Computed values

We ran r2SCAN on a (11-20)-oriented surface of InSbTe2 in #160 (film thickness 6.4 Å) and found that its conduction band minimum below the vacuum level is 4.09 eV. We ran r2SCAN on a neutral vacant platinum site (Va_Pt) in RbKPtTe2 in #44 (supercell of 40 atoms) and found that its net spin magnetic moment per cell is 1.999 μ_B and its largest local magnetic moment (spin contribution) is 0.234 μ_B. We ran r2SCAN on CaPdAuGa2 in #129 and found that its calculated band gap Eg is 0.00 eV. We ran r2SCAN on a (001)-oriented surface of Pt8Ge in #139 (film thickness 7.9 Å) and found that its average nearest-neighbor distance is 2.671 Å, its z_max − z_min of the slab's atomic positions is 5.954 Å and its shortest interatomic distance d_min is 2.560 Å. In the lab, CdSe (phase not stated) shows a band gap of 1.8 eV (300 K, direct; wurtzite or zinc blende not distinguished). We ran HSE06 on CdSe in R3m and found that its calculated largest gap near EF is 1.554 eV and its calculated energy separation between the highest filled and lowest empty states is 1.554 eV. When neutral tin on the silicon site (Sn_Si) (site 2 of 3) in SnSi3 in #12 (Si-rich case, periodic cell with 32 atoms) is calculated with PET-OMat-S (machine-learned potential), the E_form is -0.36 eV. We ran PBEsol on scandium incorporated on the niobium sublattice (Sc_Nb) (next to 2 Al, 6 Mo and 6 Nb) in Nb6Mo5Al in #12 (1 out of 12) and found that its substitutional energy is 0.47 eV. When MgHgGePbP4 in #82 is calculated with MACE-MPA-0 (machine-learned potential), the volume is 25.1 Å³ per atom. We ran LDA on MgZrPtAg in #216 (remark: doubtful: it includes the strain energy of another functional's geometry) and found that its E_form is -0.60 eV/atom. When tungsten incorporated on the molybdenum sublattice (W_Mo) in HfZr2MoC4 in #160 (1 out of 4) is calculated with r2SCAN (remark: doubtful: the cells may differ in a second way, such as a distortion that only some of them made, so their differences needn't come from the stated change), the substitutional energy is -0.11 eV. When MnFe2CoNi2 in P4/mmm is calculated with PBEsol (remark: without LO-TO splitting), the highest phonon wavenumber at q = 0 (without LO–TO splitting) is 297 1/cm. When the (11-20) surface of Sc4Ru2PdGa in R-3m (9.1 Å film) is calculated with HSE06, the calculated band gap Eg is 0.00 eV. We ran PBEsol on Cd3Hg2S4Te in Imm2 and found that its E_form is -0.41 eV/atom. We ran r2SCAN+SOC on a neutral Ti vacancy (next to 3 As, 3 Ga and 2 Ti) in Ti10Ga3As3 in P-62m (48-atom cell, from the pure elements) (remark: doubtful: it includes the strain energy of another functional's geometry) and found that its E_form is 2.21 eV. We ran HSE06 on a (010)-oriented surface of Tl3Cd2I7 in #55 (film thickness 7.4 Å) and found that its ionization energy is 6.33 eV. We ran HSE06 on the (010) surface of Y3Ag2Si4 in C2/m (6.3 Å film) and found that its near-Fermi-level density of states (DOS, window half-width ≈ 0.2 eV) is 0.299 states/eV per atom. We ran r2SCAN on a (100)-oriented surface of LuCuAs2 in #129 (film thickness 5.7 Å) and found that its specific surface energy is 1.34 J/m^2. We ran HLE17 on neutral selenium on the arsenic site (Se_As) in K3BiAs6Se12 in #147 (supercell of 44 atoms) and found that its calculated largest gap near EF is 1.054 eV and its calculated energy separation between the highest filled and lowest empty states is 0.000 eV. We ran PBEsol+DMFT on a neutral O vacancy in K2ScRuO6 in Fm-3m (40-atom cell) and found that its largest persistent d-electron local moment in the paramagnet is 1.205 μ_B and its largest instantaneous d-shell magnetic moment is 1.960 μ_B. We ran HSE06 on Sb substituting for Sn in SnZrCl6 in R-3 (1 in 4) (remark: doubtful: it includes the strain energy of another functional's geometry) and found that its substitutional energy is 2.46 eV. We ran PBEsol on InGa4P2Sb3 in R3m and found that its E_form is -0.16 eV/atom. We ran r2SCAN+D3(BJ) on a neutral vacant platinum site (Va_Pt) (site 2 of 4) in VPt4SSe9 in #156 (supercell of 45 atoms) and found that its average outward displacement of the defect's nearest neighbors is 0.037 Å and its maximum atomic displacement in the host lattice is 0.295 Å. We ran PET-OMat-S (machine-learned potential) on Sc3IrGa2Al3 in #189 (remark: without LO-TO splitting) and found that its highest phonon wavenumber at q = 0 (without LO–TO splitting) is 359 1/cm. We ran PBEsol on the (010) surface of LaCoC in P21/c (9.4 Å film) and found that its near-Fermi-level density of states (DOS, window half-width ≈ 0.2 eV) is 0.546 states/eV per atom.